Computed values

With rev-vdW-DF2, we obtain for the reaction AlH2* + CuI* → AlH2I* + Cu* on Cu(111) a Cu-I distance in the transition state (breaking bond) of 3.07 Å, a magnitude of the transition state's imaginary frequency (rigid slab) of 47 cm-1 and a net Bader charge on the adsorbate in the transition state of 0.32 e.